LiBaB3S6 [Cc] was studied in r²SCAN, where its magnetization M equals 0.00 μ_B/atom.

Within r²SCAN, Zr2Ti2C3 [C2/m] is found to have a magnetization M of 0.00 μ_B/atom.

MgPd2 [Fd-3m] was studied in r²SCAN, where its magnetization M equals 0.00 μ_B/atom.

Within HSE, AuScS2 [R-3m] is found to have a magnetization M of 0.00 μ_B/atom.

LaNiAsH [P4/nmm] was studied in r²SCAN, where its magnetization M equals 0.00 μ_B/atom.

HgZn7Ge8Te8O48 [P312] was studied in PBE0, where its magnetization M equals 0.00 μ_B/atom.

SrIr2P2 [P3221] was studied in r²SCAN, where its magnetization M equals 0.00 μ_B/atom.

Within HSEsol, NaCu11Nb4Te16 [I-42m] is found to have a magnetization M of 0.00 μ_B/atom.